Simulation summary

Formula  Space group  Method  Largest atomic spin magnetic moment [μ_B]
MgNi₂O₃  Immm, no. 71  PBE+U  1.750